Computed values

At the RPBE//rev-vdW-DF2 level, the reaction Mo(CH2CHCH2)Cp(CO)2* + O* → Mo(cyclo[CCHCHCHCH])(CH2CHCH2)(CO)2* + OH* on Mo(110) precovered with 4.6 O per nm² (1.75 nm² of surface per periodic cell) (remark: the barrier may be too high, as the path starts above the reactants' lowest state) shows an activation barrier from the separately adsorbed reactants of 2.62 eV.

According to optB88-vdW//rev-vdW-DF2, the reaction Ir(EtCp)* + O* → Ir(cyclo[C(CH2CH2)CHCHCHCH])* + OH* on Ir(100) (remark: the same calculation in rev-vdW-DF2 missed its lab check) has an activation barrier from the separately adsorbed reactants of 1.21 eV.